Calculated properties

| formula | symmetry | case | functional | remark | result |
|---|---|---|---|---|---|
| GdP2Pd2 | I4/mmm | - | r2SCAN | - | DOS within ~0.2 eV of EF 0.255 states/eV per atom; DOS spin polarization near EF -2.65 %; largest on-site spin moment 6.781 μB |
| AgAl3Ni | Cm | in the unit cell of NiAgIr3 | OFR2 | - | DOS within ~0.2 eV of EF 0.386 states/eV per atom |
| PSe2Sn2 | R-3m | - | HSE06+D3(BJ) | - | DOS within ~0.2 eV of EF 0.189 states/eV per atom |
| AuCaGa6 | P4/mmm | (001) biaxial strain, ε = -1.5% | PBEsol | doubtful: the k-mesh, or the interpolation on it, may be too coarse | DOS within ~0.2 eV of EF 0.269 states/eV per atom |